First-principles data

Crystal	Symmetry	Case	Functional	Result
(100) intermetallic ZrLi surface	P4/nmm	9.0 Å slab	DFT (r2SCAN)	DOS near EF (about ±0.2 eV) 0.781 states/eV per atom
GeHf3O8	P-4m2	-	MACE-MPA-0 (machine-learned potential)	formation energy -3.03 eV atom⁻¹
boehmite (HAlO2)	Cmc2_1	free-standing 2D crystal, layer number N = 1	r2SCAN+rVV10	ionisation energy 6.02 eV
(100) Ga3PAs2 surface	I-4m2	5.9 Å slab	PBEsol+D3	electron affinity (EA) 4.94 eV